Simulation summary

HSE06@PBE gives the (010) orthorhombic ordered Ga0.2Al0.8As surface in Imm2 (10.1 Å thin film) an EA of 4.23 eV.
DFT (PBEsol) predicts that a free-standing 2D crystal of HfSe2 has an EA of 5.57 eV.
DFT (PBE) predicts that the (11-20) surface of Mg2CdZnO4 in P3m1 (8.4 Å film) has an EA of 4.07 eV.
DFT (PBEsol) predicts that the (11-20) hexagonal HCdOCl surface in P63mc (3.7 Å thin film) has an EA of 4.06 eV.